Crystal  Symmetry  Case  Method  Work function [eV]
zirconium monosulfide (001)  I4_1md, no. 109  outermost layer S, subsurface Zr  r2SCAN meta-GGA  4.43